First-principles data

formula, symmetry, system, theory, remark, result, experiment
alpha-GeTe, "R3m, no. 160", "substitutional iodine impurity at the tellurium site (ITe), substitution level 1/16", DFT-r2SCAN, doubtful: it includes the strain energy of another functional's geometry, ΔE_sub 0.77 eV, -
γ-SnF2, P41212, "(001) surface, 10.2 Å film", DFT-PBE, -, conduction band minimum below the vacuum level 2.30 eV, -
icosahedral boron arsenide (B6As), -, "substitutional tellurium impurity at the arsenic site (TeAs), substitution level 1/4", DFT-PBEsol, doubtful, M_tot per cell 0.286 μB; max. atomic spin moment ms 0.034 μB, -
TaMoCo6, P4/mmm, "neutral Mo vacancy, 32-atom cell, from the pure elements", r²SCAN+rVV10, doubtful: it includes the strain energy of another functional's geometry, energy of formation 2.57 eV, -
monoclinic Fe3Ni2, "C2/m, no. 12", "(100) surface, 5.7-Å-thick slab", DFT-PBEsol, -, calculated band gap 0.00 eV, -
CaMgAsBr, Pmm2, "neutral As vacancy, 32-atom cell", DFT-PBE, -, M_tot per cell 0.998 μB; max. atomic spin moment ms 0.042 μB, -
zinc-blende GaAs, "F-43m, no. 216", "(110) surface, 12.1-Å-thick slab", LAK, -, conduction band minimum below the vacuum level 3.83 eV, "electron affinity 4.07 eV (single crystal, (110) face, photoelectric threshold minus gap)"
rhombohedral Pd3Ni4, "R-3m, no. 166", "substitutional lithium impurity at the palladium site (LiPd) (next to 3 Ni and 9 Pd), 8.33% Li doping", DFT-PBE, -, cell length a 2.644 Å; unit-cell parameter c 44.66 Å; mean distance between the dopant and its 12 nearest neighbours 2.682 Å; per-atom volume change ΔV/V0 -1.075 %, -
1T-PtSe2, P-3m1, "sheet, 1 layer", DFT (LDA), -, conduction band minimum below the vacuum level 4.56 eV, -
orthorhombic ordered Sn0.5Ge0.5O2, "Pmn2_1, no. 31", "substitutional aluminum impurity at the germanium site (AlGe), substitution level 1/4", DFT (LDA), doubtful, M_tot per cell 0.113 μB; max. atomic spin moment ms 0.022 μB, -
rhombohedral LiRuF6, "R-3, no. 148", -, DFT-PBE, -, max. atomic spin moment ms 2.088 μB, -
monoclinic ZrPtSe3Te, "Cm, no. 8", "2D sheet, 1-layer", rev-vdW-DF2, doubtful: it includes the strain energy of another functional's geometry, formation energy per atom -0.64 eV atom⁻¹, -
trigonal Ge6S3Se2Te, "P3m1, no. 156", -, AM05, doubtful: it includes the strain energy of another functional's geometry, formation energy per atom -0.18 eV atom⁻¹, -
orthorhombic ordered Hf0.5Ti0.5GeSi, "F222, no. 22", "(110) surface, 6.5-Å-thick slab", DFT-PBE, doubtful: it includes the strain energy of another functional's geometry, specific surface energy 1.60 J/m², -
monoclinic ordered TaAs0.75P0.25, "C2, no. 5", "neutral vacant tantalum site (VTa) (site 1 of 3), supercell of 32 atoms", DFT-r2SCAN, -, average nearest-neighbor outward relaxation at the defect site -0.043 Å; max. displacement of host atoms 0.133 Å, -
trigonal RuIr, "P-3m1, no. 164", "(10-10) surface, 9.4-Å-thick slab", DFT-r2SCAN, -, DOS within ~0.2 eV of EF 1.240 states/eV per atom, -
triclinic ordered Ta0.25Nb0.75NO, "P1, no. 1", -, PET-OMat-S (machine-learned potential), -, excess enthalpy over a mechanical mixture of P21/c TaNO and P21/c NbNO 0.474 meV atom⁻¹, -
orthorhombic TiNbSi4, "Pmma, no. 51", "(100) surface, 7.1-Å-thick slab", DFT (LDA), -, electron work function 4.52 eV, -
orthorhombic FeNi4, "Immm, no. 71", -, DFT (LDA), -, cell length a 2.427 Å; b-axis lattice constant 3.449 Å; unit-cell parameter c 12.16 Å; density 9.485 g cm⁻³; mean nearest-neighbour distance 2.422 Å; min. internuclear distance 2.421 Å, "Fe0.2Ni0.8 (alloy, fcc, Fm-3m): density 8.65 g/cm³ (298 K)"
γ-ZrH, P42/mmc, "(101) surface, 8.2 Å film", DFT-PBE, -, specific surface energy 1.53 J/m², -
hexagonal Nb2CO, "P-6m2, no. 187", -, SevenNet-0 (machine-learned potential), -, VRH shear modulus G 72.62 GPa; Young's modulus (Voigt–Reuss–Hill average) 198.1 GPa; stiffness matrix element C11 290.4 GPa; stiffness matrix element C12 154.4 GPa; stiffness matrix element C13 240.9 GPa; stiffness matrix element C33 537.0 GPa, -
cubic In, "Fm-3m, no. 225", "(001) surface, 14.4-Å-thick slab", DFT-PBE, -, mean nearest-neighbour distance 3.337 Å; film thickness t from the outermost nuclear positions 11.78 Å; min. internuclear distance 3.335 Å, -
Zn2InAl3O8, Cm, "Au substituting for Zn (site 2 of 2), 1 in 4", PBE+D3(BJ), -, calculated widest gap in the density of states around EF 1.204 eV; calculated energy gap between occupied and unoccupied states 0.266 eV, -
PbSnSeTe, R3m, "(11-20) surface, 6.7 Å film", DFT-PBE, -, mean nearest-neighbour distance 2.816 Å; film thickness t from the outermost nuclear positions 4.534 Å; min. internuclear distance 2.676 Å, -
cubic HfTa3C4, "Pm-3m, no. 221", "substitutional nitrogen impurity at the carbon site (NC) (next to 6 Ta), substitution level 1/16", DFT-r2SCAN, -, cell length a 4.502 Å; mean distance between the dopant and its 6 nearest neighbours 2.336 Å; per-atom volume change ΔV/V0 -0.093 %, -
InGaAl2O6, P-3m1, "(10-10) surface, 11.0 Å film", HSE06@PBE, -, conduction band minimum below the vacuum level 3.91 eV, -
B20 CoSi, -, "neutral cobalt on the silicon site (CoSi), supercell of 32 atoms", DFT-PBE, doubtful: the result may have an error that comes from the set-up or the analysis, average nearest-neighbor outward relaxation at the defect site 0.002 Å, -
Si4Ge3C, P-43m, "neutral Ge vacancy, 32-atom cell, from the pure elements", optB86b-vdW, doubtful: it includes the strain energy of another functional's geometry, energy of formation 1.95 eV, -
trigonal Ti3Co3Ge2Si, "P3, no. 143", "substitutional gallium impurity at the germanium site (GaGe) (next to 6 Co and 3 Ti), substitution level 1/6", DFT-r2SCAN, -, ΔE_sub 0.41 eV, -
ScInN2, Pmmn, -, DFT (LDA), -, hole effective mass (harmonic mean over directions) 0.549 m₀, -
monoclinic ZrO2, -, "(010) surface, 7.8-Å-thick slab", MACE-MPA-0+D3(BJ) (machine-learned potential), -, specific surface energy 2.58 J/m², "ZrO2 (monoclinic, P21/c): mean surface energy 2.9 J/m² (surface enthalpy, hydrated surface, averaged over facets, calorimetry on nanoparticles)"
rhombohedral ordered AlP0.2As0.6Sb0.2, "R3m, no. 160", "(11-20) surface, 8.2-Å-thick slab", DFT (LDA), -, conduction band minimum below the vacuum level 4.45 eV, -